compound & space group & system & theory & remark & result \\
\hline
interstitial Ni in amorphous ZrSiO4 & - & charge +1, mean over cells' lowest sites & r²SCAN & a learned potential made the glass & Bader charge of Ni 0.81 e; net spin moment 1 μB \\
pristine Mo(110) after an uptake of 1.2 S atoms nm⁻² & - & recoil ejection of Mo from the surface, kick along the outward normal to the Mo atom, which has 10 Mo-Mo and 1 Mo-S bonds to the surface and lies 1.66 Å below the highest atom, 0.84 nm² cell at 0 K, one trajectory after a recoil of 7.748 eV & r2SCAN molecular dynamics & - & gain in potential energy (at 14.56 fs) 0.92 eV; gain in potential energy (at 27.2 fs) 2.09 eV; gain in potential energy (at 44.22 fs) 3.17 eV; gain in potential energy (at 63.65 fs) 4.17 eV; gain in potential energy (at 82.48 fs) 5.10 eV; gain in potential energy (at 112.13 fs) 6.22 eV \\
the reaction CO* → C* + O* on Al/Cu-terminated η2-CuAl(001) (axes b < c < a) & - & - & harmonic transition-state theory on RPBE//rev-vdW-DF2 & the surface itself rearranges & log10 of the forward rate constant in s⁻¹ (200 °C) -2.0; log10 of the forward rate constant in s⁻¹ (300 °C) 0.3; log10 of the forward rate constant in s⁻¹ (400 °C) 1.9; log10 of the backward rate constant in s⁻¹ (300 °C, per site at unit coverages) -3.4; log10 of the reaction probability per collision from the gas (300 °C) -11.4 \\
the reaction SiH2CH3* → SiHCH3* + H* on Mo/Si-terminated tetragonal MoSi2(110) & - & - & RPBE//rev-vdW-DF2 & - & activation barrier from the adsorbed reactant 0.29 eV \\
interstitial Mo in amorphous Al3O3N & - & mean over cells' lowest sites & DD-PBE0 on r2SCAN geometries & not checked against measurements; a learned potential made the glass & transition level above valence band (+4/+3) 2.26 eV; transition level above valence band (+3/+2) 2.38 eV; transition level above valence band (+2/+1) 3.58 eV; transition level above valence band (+1/0) 4.13 eV \\
amorphous In-Ga oxide (In:Ga = 1:2) & - & O atom (bonded to 1 In and 2 Ga; 2.91 Å from the defect) (the lower in shift of 2 such) at an O vacancy (charge 0; the missing O was bonded to 1 In and 2 Ga; nearest metals Ga at 1.5 Å, In at 1.5 Å, Ga at 2.5 Å, Ga at 3.3 Å and In at 3.4 Å) & r²SCAN & not checked against measurements; a learned potential made the glass; with the core hole its sign may differ & initial-state O 1s binding-energy shift (relative to its element's mean in the defect-free film) -0.12 eV; initial-state O 1s binding-energy shift (relative to the same atom without the defect) 0.01 eV \\
MoP(PF3)2 adsorbate on the mixed molybdenum/nitrogen termination of beta-Mo2N(001) & - & - & optB88-vdW//rev-vdW-DF2 & the same calculation in rev-vdW-DF2 missed its lab check & formation energy (against Mo(s), HF(g), PH3(g) and H2(g)) -6.93 eV \\
zinc-blende SiGe & #216 & Pt-on-Si substitution, an ordered alloy, charge +1, spin 1/2, about C3v symmetry, nucleus: Ge with 3 Si at 2.39 to 2.40 Å and 1 Pt at 2.42 Å, 2.42 Å from the atom with the most spin & PBEsol on HSE06 geometries & sensitive to the k-mesh & net spin on the atom (in its Voronoi cell) 0.158 electrons \\